First-principles data

arsenic substituting for a threefold-coordinated silicon atom bonded to three nitrogen atoms close to the interface of SiO2 on Si3N4, 6.8 angstroms inside the Si3N4 (amorphous) from interface 1 by HISS (remark: one site in one model; a metastable level in HSE06; the glass itself may hold the carrier; the same calculation in HSE06 missed its lab check) -> trap energy ET − EV for the +1/0 transition, with respect to the a-Si3N4 valence band 0.55 eV